{"formula": "Sr3Fe4Ni2Ge6", "sg": "Immm", "xc": "DFT-PBE", "V/N [Å^3/atom]": 18.1}